[optB88-vdW on rev-vdW-DF2 geometries] Al(111) (clean surface), ordered monolayer of the thiol C11H25NS (R-SH → RS* + ½ H2, R = 11-aminoundecyl) (remark: not checked against measurements; a thicker slab binds a little more weakly; a small difference, which magnifies errors): ΔE per added molecule (3.63 → 4.15 molecules/nm², ΔE < 0 favorable) = -2.3 eV, ΔE per added molecule (4.15 → 4.84 molecules/nm², ΔE < 0 favorable) = -2.5 eV
[BEEF-vdW on rev-vdW-DF2 geometries] bare rutile TiO2(110), ordered monolayer of the carboxylic acid C12H22O2 (R-COOH → RCOO* + H*, R = undec-10-enyl, H* on a surface anion) (remark: not checked against measurements; sensitive to the slab's thickness; a small difference, which magnifies errors; at one density or more, protons moved, so the layer isn't quite the equation's product): ΔE per added molecule (2.61 → 3.49 molecules/nm², ΔE < 0 favorable) = -1.7 eV
[rev-vdW-DF2] Si(111), with one OH on each top Si atom, ordered monolayer of the aminosilane C8H21NSi (O-H* + R-SiMe2(NMe2) → O-SiMe2R* + HNMe2, R = butyl) (remark: not checked against measurements; a small difference, which magnifies errors): ΔE per added molecule (2.23 → 2.61 molecules/nm², ΔE < 0 favorable) = -0.9 eV, ΔE per added molecule (2.61 → 3.13 molecules/nm², ΔE < 0 favorable) = 1.0 eV
[optB88-vdW on rev-vdW-DF2 geometries] bare rutile SnO2(110), ordered monolayer of the sulfonic acid C8H18O3S (R-SO3H → RSO3* + H*, R = octyl, H* on a surface anion) (remark: not checked against measurements; sensitive to the slab's thickness; a small difference, which magnifies errors): ΔE per added molecule (2.33 → 3.11 molecules/nm², ΔE < 0 favorable) = -2.7 eV